At the harmonic transition-state theory on rev-vdW-DF2 level, the step Ru(acac)3* → Ru(CH3C(O)CHC(CH2)O)(acac)2* + H* on the (10-15) face of ruthenium precovered by 10.6 B atoms per nm² (1.69 nm² cell, acac: acetylacetonate) (remark: this method missed its lab check on clean surfaces' barriers; the surface itself rearranges; the search may have missed a lower arrangement of the layer; may be too fast, as any rise to the separated fragments isn't counted) shows a log10 of the reaction probability per collision from the gas (300 °C) of 0.0.

According to harmonic transition-state theory on RPBE//rev-vdW-DF2, the reaction Co(CH2CHCH2)(CO)3* → Co(CH2CHCH2)(CO)2* + CO* on Si-terminated CoSi2(111) precovered with 6.1 CH2CHCH2 per nm² (1.49 nm² cell) (remark: the surface itself rearranges; a lower path may have been missed; may be too fast, as any rise to the separated fragments isn't counted) has a log10 of the reaction probability per collision from the gas (300 °C, if the layer doesn't block it) of -14.3.

At the harmonic transition-state theory on optB88-vdW//rev-vdW-DF2 level, the splitting of surface-bound SiH3Cl into adsorbed SiH3 and one chlorine adatom on the silicon-terminated (112) face of tetragonal MoSi2 precovered with 6.5 bromine atoms per square nanometer (periodic surface cell of 1.24 square nanometres) (remark: the same calculation in rev-vdW-DF2 missed its lab check on clean surfaces' barriers; the layer has a lower arrangement that the search missed; the barrier may be too high, as the path starts above the reactants' lowest state; the surface itself rearranges; the layer rearranges into a higher form than its reference, and a lower one may exist) shows a log10 of the reaction probability per collision from the gas (300 °C, if the layer doesn't block it) of -18.6.

At the harmonic transition-state theory on optB88-vdW//rev-vdW-DF2 level, the reaction Rh(EtCp)(cod)* → Rh(cyclo[CH2CH2CHCHCH2CHCHCH])(EtCp)* + H* on Rh(211) precovered with 1.1 (EtCp) per nm² (1.78 nm² cell, cod: 1,5-cyclooctadiene) (remark: the same calculation in rev-vdW-DF2 missed its lab check on clean surfaces' barriers; may be too fast, as any rise to the separated fragments isn't counted) shows a log10 of the reaction probability per collision from the gas (300 °C, if the layer doesn't block it) of 0.0.

At the harmonic transition-state theory on RPBE//rev-vdW-DF2 level, Si2Cl6* → SiCl2SiCl3* + Cl* on Co/Si-terminated CoSi(100) with 1.3 iPr-amd per nm² (1.56 nm² cell, iPr-amd: N,N'-diisopropylacetamidinate) (remark: may be too fast, as any rise to the separated fragments isn't counted) shows a log10 of the reaction probability per collision from the gas (300 °C, if the layer doesn't block it) of -18.4.

According to harmonic transition-state theory on r2SCAN+rVV10//rev-vdW-DF2, the reaction Ir(hfac)(CO)2* → Ir(hfac)(CO)* + CO* on Ir(211) precovered with 7.7 CO per nm² (1.82 nm² cell, hfac: hexafluoroacetylacetonate) (remark: the same calculation in rev-vdW-DF2 missed its lab check on clean surfaces' barriers; may be too fast, as any rise to the separated fragments isn't counted) has a log10 of the reaction probability per collision from the gas (300 °C, if the layer doesn't block it) of 0.0.

According to harmonic transition-state theory on RPBE//rev-vdW-DF2, the reaction NiCp(NO)* → Ni(NO)* + (Cp)* on Al/Ni-terminated NiAl(110) precovered with 3.0 (Cp) per nm² (1.64 nm² cell) (remark: a lower path may have been missed; only an estimate, as no saddle converged; may be too fast, as any rise to the separated fragments isn't counted) has a log10 of the reaction probability per collision from the gas (300 °C, if the layer doesn't block it) of -23.6.

At the harmonic transition-state theory on optB88-vdW//rev-vdW-DF2 level, the formation of NH2* and H* from NH3* on the Mo(110) slab with EtCp preadsorbed at a surface density of 2.3 nm⁻² (periodic surface cell of 1.75 square nanometres) (remark: the same calculation in rev-vdW-DF2 missed its lab check on clean surfaces' barriers; any barrier to entering the layer is left out) shows a log10 of the reaction probability per collision from the gas (300 °C, if the layer doesn't block it) of -3.2.

According to harmonic transition-state theory on RPBE//rev-vdW-DF2, the reaction Sc(acac)3* → Sc(CH3C(O)CHC(CH2)O)(acac)2* + H* on Al/Sc-terminated Al3Sc(111) precovered with 3.4 C2H5 per nm² (2.03 nm² cell, acac: acetylacetonate) (remark: any barrier to entering the layer is left out; may be too fast, as any rise to the separated fragments isn't counted) has a log10 of the reaction probability per collision from the gas (300 °C, if the layer doesn't block it) of -44.8.

According to harmonic transition-state theory on RPBE//rev-vdW-DF2, the reaction Ir(C2H4)2(Cp)* → Ir(cyclo[CCHCHCHCH])(C2H4)2* + H* on Si-terminated IrSi(011) (axes b < a < c) (remark: the barrier may be far too high, as the path may not begin at the reactant's lowest pose) has a log10 of the reaction probability per collision from the gas (300 °C) of -16.1.

According to harmonic transition-state theory on optB88-vdW//rev-vdW-DF2, the SiH2I2* → SiH2I* + I* step on Si-terminated NiSi2(111) at a CH2CHCH2 precoverage of 5.2 nm⁻² (periodic surface cell of 1.15 square nanometres) (remark: the same calculation in rev-vdW-DF2 missed its lab check on clean surfaces' barriers; the layer has a lower arrangement that the search missed; the barrier may be too high, as the path starts above the reactants' lowest state; the surface itself rearranges; the layer rearranges into a higher form than its reference, and a lower one may exist; the search may have missed a lower arrangement of the layer; only an estimate, as no saddle converged) has a log10 of the reaction probability per collision from the gas (300 °C, if the layer doesn't block it) of -14.1.

At the harmonic transition-state theory on optB88-vdW//rev-vdW-DF2 level, the reaction SiH2I2* → SiHI2* + H* on Si-terminated NbSi2(10-12) precovered with 9.1 Cl per nm² (1.53 nm² cell) (remark: the same calculation in rev-vdW-DF2 missed its lab check on clean surfaces' barriers; the layer has a lower arrangement that the search missed; the surface itself rearranges; counts from the reactant's rearranged layer; the top may be too high, as its layer is in a higher form than the reactant's; the search may have missed a lower arrangement of the layer; may include a further rebuilding of the surface) shows a log10 of the reaction probability per collision from the gas (300 °C, if the layer doesn't block it) of -15.3.

At the harmonic transition-state theory on RPBE//rev-vdW-DF2 level, the reaction AlCl3* → AlCl2* + Cl* on Al-terminated γ-TiAl(110) precovered with 8.8 CH3 per nm² (periodic surface cell of 1.37 square nanometres) (remark: the layer has a lower arrangement that the search missed; the surface itself rearranges; counts from the reactant's rearranged layer; the search may have missed a lower arrangement of the layer; may include a further rebuilding of the surface; the layer is metastable; any barrier to entering the layer is left out; no saddle, and the path may rise further; may be too fast, as any rise to the separated fragments isn't counted) shows a log10 of the reaction probability per collision from the gas (300 °C, if the layer doesn't block it) of -14.1.

According to harmonic transition-state theory on r2SCAN+rVV10//rev-vdW-DF2, the reaction Ti(N(CH3)2)4* → Ti(N(CH3)2)3* + N(CH3)2* on Si-terminated C54-TiSi2(111) precovered with 5.5 I per nm² (periodic surface cell of 1.82 square nanometres) (remark: the same calculation in rev-vdW-DF2 missed its lab check on clean surfaces' barriers; the barrier may be too high, as the path starts above the reactants' lowest state; the layer rearranges into a higher form than its reference, and a lower one may exist; any barrier to entering the layer is left out; may be too fast, as any rise to the separated fragments isn't counted) has a log10 of the reaction probability per collision from the gas (300 °C, if the layer doesn't block it) of -4.7.

At the harmonic transition-state theory on RPBE//rev-vdW-DF2 level, the reaction Ru(acac)3* → Ru(CH3C(O)CC(CH3)O)(acac)2* + H* on Al-terminated RuAl(100) precovered with 1.9 CH3CH(CH2)CH3 per nm² (1.61 nm² cell, acac: acetylacetonate) (remark: any barrier to entering the layer is left out; may be too fast, as any rise to the separated fragments isn't counted) shows a log10 of the reaction probability per collision from the gas (300 °C, if the layer doesn't block it) of -28.6.

At the harmonic transition-state theory on rev-vdW-DF2 level, the reaction Cu(Me-amd)* → Cu* + Me-amd* on Al-terminated θ-CuAl2(001) precovered with 6.2 C2H5 per nm² (1.46 nm² cell, Me-amd: N,N'-dimethylacetamidinate) (remark: this method missed its lab check on clean surfaces' barriers; the layer has a lower arrangement that the search missed; the barrier may be far too high, as the path may not begin at the reactant's lowest pose; the saddle has no imaginary mode on a rigid slab; the surface itself rearranges; may be too fast, as any rise to the separated fragments isn't counted) shows a log10 of the reaction probability per collision from the gas (300 °C, if the layer doesn't block it) of 0.0.

At the harmonic transition-state theory on optB88-vdW//rev-vdW-DF2 level, the reaction SiH3N(CH3)2* → N(CH3)2* + SiH3* on Ru/Si-terminated CsCl-type RuSi(110) precovered with 12.3 O per nm² (periodic surface cell of 0.97 square nanometres) (remark: the same calculation in rev-vdW-DF2 missed its lab check on clean surfaces' barriers; the surface itself rearranges; counts from the reactant's rearranged layer; the top may be too high, as its layer is in a higher form than the reactant's; the search may have missed a lower arrangement of the layer; may include a further rebuilding of the surface; may be too fast, as any rise to the separated fragments isn't counted) shows a log10 of the reaction probability per collision from the gas (300 °C, if the layer doesn't block it) of -18.3.

At the harmonic transition-state theory on optB88-vdW//rev-vdW-DF2 level, the reaction SiH2I2* → SiHI2* + H* on Si-terminated TaSi2(10-12) precovered with 9.2 Cl per nm² (1.53 nm² cell) (remark: the same calculation in rev-vdW-DF2 missed its lab check on clean surfaces' barriers; the layer has a lower arrangement that the search missed; the surface itself rearranges; counts from the reactant's rearranged layer; the top may be too high, as its layer is in a higher form than the reactant's; may include a further rebuilding of the surface; the layer is metastable) shows a log10 of the reaction probability per collision from the gas (300 °C, if the layer doesn't block it) of -17.3.

According to harmonic transition-state theory on r2SCAN+rVV10//rev-vdW-DF2, the HCl* to Cl* + H* step over Si-terminated Mo3Si(110) pre-covered by N at 11.8 per nm² (periodic surface cell of 1.35 square nanometres) (remark: the same calculation in rev-vdW-DF2 missed its lab check on clean surfaces' barriers; the layer has a lower arrangement that the search missed; the surface itself rearranges; counts from the reactant's rearranged layer; the top may be too high, as its layer is in a higher form than the reactant's; may include a further rebuilding of the surface; the barrier may be far too high, as the top wasn't joined to the reactant; any barrier to entering the layer is left out; no saddle, as the path falls straight to the products) has a log10 of the reaction probability per collision from the gas (300 °C, if the layer doesn't block it) of -2.4.

According to harmonic transition-state theory on RPBE//rev-vdW-DF2, the reaction Ni(tmeda)Cl2* → NiCl2* + tmeda* on Ni/Si-terminated NiSi(111) precovered with 5.2 Cl per nm² (1.54 nm² cell, tmeda: tetramethylethylenediamine) (remark: the layer rearranges into a higher form than its reference, and a lower one may exist; the search may have missed a lower arrangement of the layer; the path may rise further; any barrier to entering the layer is left out; only an estimate, as no saddle converged; may be too fast, as any rise to the separated fragments isn't counted; may be bound too weakly, as this method favours another spin) has a log10 of the reaction probability per collision from the gas (300 °C, if the layer doesn't block it) of -19.9.

At the harmonic transition-state theory on RPBE//rev-vdW-DF2 level, the reaction Pt(CH3)3(Cp)* → Pt(CH2)(CH3)2(Cp)* + H* on Si-terminated PtSi(011) (axes b < a < c) precovered with 5.7 Cl per nm² (1.58 nm² cell) (remark: the surface itself rearranges; the layer rearranges into a higher form than its reference, and a lower one may exist; may be too fast, as any rise to the separated fragments isn't counted) shows a log10 of the reaction probability per collision from the gas (300 °C, if the layer doesn't block it) of -42.5.

At the harmonic transition-state theory on r2SCAN+rVV10//rev-vdW-DF2 level, the reaction NiCp(NO)* → Ni(NO)* + (Cp)* on Ni-terminated δ-Ni2Si(100) (axes b < a < c) precovered with 7.6 H per nm² (1.05 nm² cell) (remark: the same calculation in rev-vdW-DF2 missed its lab check on clean surfaces' barriers; the barrier may be too high, as the path starts above the reactants' lowest state; the layer rearranges into a higher form than its reference, and a lower one may exist; may be too fast, as any rise to the separated fragments isn't counted) shows a log10 of the reaction probability per collision from the gas (300 °C, if the layer doesn't block it) of 0.0.

According to harmonic transition-state theory on rev-vdW-DF2, the reaction SiHCl3* → SiHCl2* + Cl* on Si-terminated MnP-type RhSi(011) (axes b < a < c) precovered with 10.1 F per nm² (1.58 nm² cell) (remark: this method missed its lab check on clean surfaces' barriers; the layer has a lower arrangement that the search missed; the surface itself rearranges; counts from the reactant's rearranged layer; the top may be too high, as its layer is in a higher form than the reactant's; may include a further rebuilding of the surface) has a log10 of the reaction probability per collision from the gas (300 °C, if the layer doesn't block it) of -17.5.

At the harmonic transition-state theory on r2SCAN+rVV10//rev-vdW-DF2 level, H loss from adsorbed AlH(CH3)2 to give Al(CH3)2* and H* on the Al/Ir termination of IrAl(110) after preadsorption of 7.8 CH3/nm² (periodic surface cell of 1.02 square nanometres) (remark: the same calculation in rev-vdW-DF2 missed its lab check on clean surfaces' barriers; the surface itself rearranges; the layer rearranges into a higher form than its reference, and a lower one may exist; any barrier to entering the layer is left out) shows a log10 of the reaction probability per collision from the gas (300 °C, if the layer doesn't block it) of -5.0.